DFT results

1. sp²-bonded a-BN, reaction B-N + HF → B-F + H-N of one molecule with one B-N bond, one site chosen for a low-lying transition state, bond length 1.46 Å, 3 N on the attacked B, 3 B on the leaving N at 95° and 139° to the bond, molecule alongside prior to reaction: r²SCAN+rVV10 (remark: the glass is a bond-switching model) interatomic distance from the attacked B center to the leaving-group N 1.50 angstrom, distance between the attacked B and the F of the molecule 2.87 angstrom, internuclear distance r from the transferred H to the F of the attacking molecule 1.01 angstrom, N(leaving)–H(transferred) distance 1.55 angstrom